crystal & space group & system & measured & theory & remark & surface formation energy [J/m2] \\
\hline
L1₀-ordered AgAu(110) surface & - & 10.3 Å slab & - & GGA-PBEsol & doubtful: it includes the strain energy of another functional's geometry & 1.39 \\
Ru2GeSi & P21 & (100) surface, 9.5 Å film & - & GGA-PBE & doubtful: it includes the strain energy of another functional's geometry & 1.77 \\
cubic columbium carbide(001) surface & - & 9.0 Å slab & NbC (Fm-3m): mean surface energy = 2.35 J/m² & GGA-PBEsol & doubtful: it includes the strain energy of another functional's geometry & 1.63 \\
dhcp cobalt metal(0001) surface & - & 18.2 Å slab & Co (Fm-3m): mean surface energy = 1.95 J/m² (solid at melting point) & rVV10 & doubtful: it includes the strain energy of another functional's geometry & 2.33 \\
chalcopyrite MgSiAs2 & I-42d & (110) surface, 4.2 Å film & - & GGA-PBEsol & - & 0.62 \\
zirconium orthogermanate (ZrGeO4) & No. 88 & (001) surface plane, 7.9 Å slab & - & GGA-PBEsol & - & 1.09 \\
ordered Sc0.75In0.25N(11-20) surface & No. 166 & 6.5 Å slab & - & optB88-vdW & doubtful: it includes the strain energy of another functional's geometry & 2.42 \\
Sn2MgO3(010) surface & No. 11 & 8.0 Å slab & - & LAK & doubtful: it includes the strain energy of another functional's geometry & 0.61 \\
Ag3Li(100) surface & No. 139 & 8.0 Å slab & - & WC & doubtful: it includes the strain energy of another functional's geometry & 1.01 \\
GaCu2Sr(11-20) surface & No. 166 & 4.2 Å slab & - & GGA-PBEsol & - & 1.02 \\
rutile-type silicon(IV) oxide(110) surface & - & 8.9 Å slab & SiO2 (amorphous): mean surface energy = 0.259 J/m² (296 K, surface enthalpy, dried precipitated silica gel, heat of solution calorimetry) & GGA-PBE & doubtful: it includes the strain energy of another functional's geometry & 1.34 \\
magnesium orthostannate (Mg2SnO4) & No. 55 & (010) surface plane, 9.8 Å slab & - & rigid-ion Morse (force field) & - & 1.22 \\